## La4RhSe3 [Cmmm]
r2SCAN+rVV10 results
stiffness matrix element C$_{44}$: 25.7 GPa
stiffness matrix element C$_{55}$: 57.9 GPa
stiffness matrix element C$_{66}$: 24.5 GPa

## C$_{9}$H$_{10}$Br$_{2}$O [P$\bar{1}$]
r2SCAN+rVV10 results
stiffness matrix element C$_{24}$: 3.5 GPa
stiffness matrix element C$_{25}$: -1.0 GPa
stiffness matrix element C$_{26}$: -4.6 GPa
stiffness matrix element C$_{34}$: 1.6 GPa
stiffness matrix element C$_{35}$: 3.4 GPa
stiffness matrix element C$_{36}$: -0.2 GPa

## KCuPO4 [P21]
r2SCAN meta-GGA results
stiffness matrix element C$_{44}$: 23.5 GPa
stiffness matrix element C$_{55}$: 25.5 GPa
stiffness matrix element C$_{66}$: 35.2 GPa
stiffness matrix element C$_{15}$: -5.0 GPa
stiffness matrix element C$_{25}$: -12.1 GPa
stiffness matrix element C$_{35}$: -1.2 GPa

## BaMg$_{2}$AgIn [I4mm]
r2SCAN meta-GGA results
remark: elastically unstable
stiffness matrix element C$_{11}$: 33.6 GPa
stiffness matrix element C$_{12}$: 40.6 GPa
stiffness matrix element C$_{13}$: 36.7 GPa
stiffness matrix element C$_{33}$: 40.8 GPa
stiffness matrix element C$_{44}$: 19.6 GPa
stiffness matrix element C$_{66}$: 13.0 GPa

## Ca$_{2}$Au$_{4}$ZnGa$_{3}$ [P$\bar{4}$m2]
r2SCAN meta-GGA results
stiffness matrix element C$_{11}$: 97.8 GPa
stiffness matrix element C$_{12}$: 66.0 GPa
stiffness matrix element C$_{13}$: 79.8 GPa
stiffness matrix element C$_{33}$: 121 GPa
stiffness matrix element C$_{44}$: 23.9 GPa
stiffness matrix element C$_{66}$: 17.4 GPa

## SrNiCr$_{2}$O$_{8}$ [R$\bar{3}$]
r2SCAN+U results
stiffness matrix element C$_{11}$: 126 GPa
stiffness matrix element C$_{12}$: 41.0 GPa
stiffness matrix element C$_{13}$: 40.6 GPa
stiffness matrix element C$_{33}$: 79.5 GPa
stiffness matrix element C$_{44}$: 39.5 GPa
stiffness matrix element C$_{14}$: 12.2 GPa

## Y5In2Si [Pbam]
r2SCAN meta-GGA results
stiffness matrix element C$_{44}$: 49.5 GPa
stiffness matrix element C$_{55}$: 54.8 GPa
stiffness matrix element C$_{66}$: 27.4 GPa

## Cs$_{2}$CdFe(CN)$_{6}$ [Fm$\bar{3}$m]
r2SCAN meta-GGA results
stiffness matrix element C$_{11}$: 99.8 GPa
stiffness matrix element C$_{12}$: 31.5 GPa
stiffness matrix element C$_{44}$: 4.2 GPa

## HgGeSe [Pmn2$_{1}$]
r2SCAN+rVV10 results
remark: elastically unstable
stiffness matrix element C$_{11}$: 46.6 GPa
stiffness matrix element C$_{12}$: 18.6 GPa
stiffness matrix element C$_{13}$: 19.2 GPa
stiffness matrix element C$_{22}$: 27.9 GPa
stiffness matrix element C$_{23}$: 16.0 GPa
stiffness matrix element C$_{33}$: 44.7 GPa

## AgIBr [P$\bar{1}$]
r2SCAN+rVV10 results
stiffness matrix element C$_{45}$: 2.5 GPa
stiffness matrix element C$_{46}$: -1.6 GPa
stiffness matrix element C$_{56}$: -2.5 GPa

## Sr$_{3}$Al$_{2}$SnGe [Imm2]
r2SCAN meta-GGA results
stiffness matrix element C$_{44}$: 24.0 GPa
stiffness matrix element C$_{55}$: 28.8 GPa
stiffness matrix element C$_{66}$: 33.0 GPa

## CN [Pnnm]
r2SCAN meta-GGA results
stiffness matrix element C$_{44}$: 297 GPa
stiffness matrix element C$_{55}$: 465 GPa
stiffness matrix element C$_{66}$: 403 GPa